HSE06 predicts that GaTiN₂ (P4/mmm) (remark: doubtful: it includes the strain energy of another functional's geometry) has a mixing energy relative to GaN and TiN in the Fm3̄m structure of 170.0 meV atom⁻¹.